{"formula": "Rb2Pu2O7", "sg": "Imma", "xc": "r2SCAN meta-GGA", "total spin magnetization with SOC [μB per formula unit]": 2.88}
{"formula": "Ca2Pd2Al3", "sg": "C2/m", "xc": "r2SCAN meta-GGA", "interband ε_2 at 0.5 eV": 57, "interband ε_2 at 0.75 eV": 42, "interband ε_2 at 1 eV": 32, "interband ε_2 at 1.25 eV": 21, "interband ε_2 at 1.5 eV": 16, "interband ε_2 at 2 eV": 12}